Simulation summary

rhombohedral Ge₃Te₄ (R3̄m) (in the unit cell of Sn₃Te₄) was studied in HSE06, where its electronic density of states near the Fermi level (within about 0.2 eV) equals 0.389 states/eV per atom.